Computed values

## dissociation of adsorbed SiH2Cl2 into adsorbed SiH2Cl and adsorbed Cl on the Si-terminated (011) surface of PtSi (b < a < c setting) precovered with 17.7 Pt per nm², A = 1.58 nm²
r²SCAN+rVV10//rev-vdW-DF2 results
remark: not checked against measurements; an adsorbed state may be short-lived; it may split as it lands
ΔE_rxn (species adsorbed separately): -0.82 eV

## H atom transfer from adsorbed CH3CH2CH2 to the Al-terminated Ni2Al3(10-11) surface, leaving CH3CH2CH*
rev-vdW-DF2 results
remark: not checked against measurements
ΔE_rxn (species adsorbed separately): -0.01 eV

## N(CH3)2* dissociation to CH3NCH2* + H* on the CoSi2(110) surface exposing both Co and Si
rev-vdW-DF2 results
remark: not checked against measurements
ΔE_rxn (species adsorbed separately): 0.29 eV

## reaction Ti(N(CH3)2)* + H* → Ti* + HN(CH3)2* on Si/Ti-terminated Ti5Si3(0001)
r²SCAN+rVV10//rev-vdW-DF2 results
remark: this method puts whole depositions too far uphill; run without spin, with rev-vdW-DF2's change with spin added; the program warned about an electronic state
ΔE_rxn (species adsorbed separately): 1.66 eV

## the reaction AlH3* + NiCl2* → AlH3Cl* + NiCl* on Al-terminated NiAl(100)
rev-vdW-DF2 results
remark: this method puts whole depositions too far uphill
ΔE_rxn (species adsorbed separately): 0.01 eV

## the reaction NHN* → NH* + N* on Pt(111)
RPBE//rev-vdW-DF2 results
remark: not checked against measurements
ΔE_rxn (species adsorbed separately): -0.38 eV

## reaction Ti(CH3)(NH3)Cp2* → Ti(NH3)Cp2* + CH3* on N/Ti-terminated TiN(100)
optB88-vdW//rev-vdW-DF2 results
remark: this method puts whole depositions too far uphill
ΔE_rxn (species adsorbed separately): -0.12 eV

## reaction AlH2(hfac)* → AlH(hfac)* + H* on Cu(111), hfac: hexafluoroacetylacetonate
RPBE//rev-vdW-DF2 results
remark: this method puts whole depositions too far uphill; a bond is so stretched that an adsorbate may be little more than its pieces
ΔE_rxn (species adsorbed separately): -0.31 eV

## bond-breaking step CH3CH2OH* → CH3CHOH* + H* on fluorine-precovered ruthenium (0001), 11.8 F nm⁻², A = 1.02 nm²
r²SCAN+rVV10//rev-vdW-DF2 results
remark: not checked against measurements; includes a transfer of charge that depends on the cell, and is probably overstated
ΔE_rxn (species adsorbed separately): 0.61 eV

## ScF3(100) at its fivefold site, ligand transfer F* + TiCl4 → Cl* + TiFCl3, which hands Cl to a top Sc atom (originally bonded to 5 F; already with 1 Cl in place of as many F), cell area 1.62 nm²
r²SCAN+rVV10 results
remark: not checked against measurements; other bonds change too
ΔE_rxn (separated reactants → separated products): 0.01 eV

## Hf(NH2)F4* dissociation to Hf(NH)F4* + H* on the HfN(100) surface exposing both Hf and N
RPBE//rev-vdW-DF2 results
remark: this method puts whole depositions too far uphill
ΔE_rxn (species adsorbed separately): -0.41 eV

## HfBr4(ads) → HfBr3(ads) + Br(ads) on HfSi(210) (Si termination, b < c < a setting)
optB88-vdW//rev-vdW-DF2 results
remark: this method puts whole depositions too far uphill
ΔE_rxn (species adsorbed separately): -0.05 eV

## the reaction SiH2I2* → SiHI2* + H* on Si-terminated Mo3Si(110) precovered with 3.0 CO per nm², 1.35 nm² cell
r²SCAN+rVV10//rev-vdW-DF2 results
remark: not checked against measurements; it may split as it lands
ΔE_rxn (species adsorbed separately): -0.21 eV

## amorphous ZnSnO3, reaction Zn-O + H2 → Zn-H + H-O of one molecule with one Zn-O bond, at one 2 Å bond picked for a low transition state, with the attacked Zn bonded to 4 O, and the leaving O to 1 Zn and 2 Sn at angles of 102° and 117° to the bond
r²SCAN+rVV10 results
remark: this method missed its lab check on reaction energies; a learned potential made the glass; other bonds change too; the search is unsure in glasses with a metal; reducing the cations instead may be far more favourable
energy of the product minus that of the free molecule plus the empty glass: 0.55 eV

## the reaction CCCHCCF2* → CCCHCCF* + F* on Al/Cu-terminated θ-CuAl2(101)
optB88-vdW//rev-vdW-DF2 results
remark: not checked against measurements
ΔE_rxn (species adsorbed separately): -1.50 eV

## surface reaction [CH3][N]1[Si]2[N]([CH3])[C]12[CH3]* → cyclo[C(CH3)N(CH3)SiN(CH3)]* on the (111) facet of Ni
rev-vdW-DF2 results
remark: not checked against measurements
ΔE_rxn (species adsorbed separately): 0.43 eV